| Formula | Symmetry | System | Functional | Remark | Result |
|---|---|---|---|---|---|
| rhombohedral La2MgO6Ta | R-3, #148 | - | r2SCAN | - | density 7.579 g/cm³; mean distance to the nearest neighbour 2.113 Å; lattice constant a 5.760 Å; lattice constant c 13.25 Å; mean distance from the Ta site to its 6 nearest neighbours 2.030 Å |
| ZrTi3Te8 | R-3m | - | HSE06+D3(BJ) | - | computed band gap 0.00 eV |
| trigonal KNb3O9Rb2 | P3m1, #156 | - | OFR2 | - | computed band gap 2.45 eV |
| tetragonal As4Cd2GeSi | I-42m, #121 | - | PET-MAD-S 1.6 (machine-learned potential) | - | bulk modulus 62 GPa |
| monoclinic In2OY4 | P2_1/m, #11 | (001) in-plane biaxial strain of +2%, no out-of-plane cell relaxation | r2SCAN | - | mean distance to the nearest neighbour 2.491 Å; shortest distance from Y to its first shell of neighbours 2.212 Å; longest distance from Y to its first shell of neighbours 2.227 Å |
| stannite-type Cu2HgSiTe4 | - | uniaxial strain ε = -1% along [100] | r2SCAN | - | volume 27.9 Å³/atom |
| tetragonal AlRh6Zr | P4/mmm, #123 | biaxial ε∥ = +2%, (001) plane | PBEsol | - | density of states within about 0.2 eV of the Fermi level 0.805 states/eV per atom; energy relative to the unstrained cell 9.619 meV/atom; mean in-plane stress, positive in tension 5.389 GPa |
| tetragonal Fe2Sn2Y | I4/mmm, #139 | cell parameters taken from YPd2Sn2 | LDA | - | density of states within about 0.2 eV of the Fermi level 1.397 states/eV per atom; spin polarisation near the Fermi level -64.03 %; largest spin moment on one atom 2.322 μB |
| tetragonal CrRuTa2 | P4/mmm, #123 | - | RPA@r²SCAN | - | energy of formation -0.31 eV/atom |
| orthorhombic Ge2O8SiSn | Pmmm, #47 | uniaxial strain ε = -1% along [001] | PBEsol | - | volume 9.7 Å³/atom |
| orthorhombic BaO6SrTi2 | Pmm2, #25 | - | PBEsol | - | energy of formation -3.27 eV/atom |
| Re2S2SeTe | - | sheet | LDA | doubtful | work function 4.59 eV |
| tetragonal Fe3Pt | P4/mmm, #123 | - | RPA@PBEsol | doubtful: it includes the strain energy of another functional's geometry | energy of formation -0.16 eV/atom |
| Be3Hg3SeTe5 | P3m1 | +1% uniaxial strain along [0001] | PBEsol | - | volume 27.2 Å³/atom |
| orthorhombic Co6CuTi5 | Immm, #71 | - | PBEsol | - | bulk modulus 200 GPa |
| monoclinic InNbO4 | Cc, #9 | - | HSE06 | - | energy relative to the P2/c order 63.84 meV/atom |